Computed values

crystal, symmetry, method, V NQCC (absolute value) [MHz], highest ν_NQR(V) [MHz]
K4BaV2S8, "Ibam, #72", r2SCAN+rVV10, 1.48, 0.286